Formula & Space group & Theory & Result \\
\hline
monoclinic Ta2NiMg2O8 & C2/m & hybrid DFT (HSE06) & calculated least direct gap 3.90 eV; calculated band gap with spin-orbit coupling 3.89 eV \\
tetragonal Co2YGe2 & I4/mmm & DFT-PBEsol & formation energy -0.7 eV per atom \\